Simulation summary

Q: What does a mean-field microkinetic model on rev-vdW-DF2 (worse than guessing on published processes) give for thermal ALD of Co on Co(0001) using Co(CO)3(NO) and CH3CH(CH3)OH (doses: 10 Pa for 2 s then 100 Pa for 10 s, with 5 s purges) (remark: this model missed its lab check; may miss an oxide, with no Hubbard U; the model has no sink for the precursor's carbon, so any that stays limits growth; unlimited, CVD-like growth from an endless supply of gas, with solid CoN (which is unstable to its elements at 300 °C, and so stands for an impure film) favoured)?
A: The net Co growth per cycle (300 °C) is 28 atoms/nm² and the net Co growth per cycle (400 °C) is 1500 atoms/nm².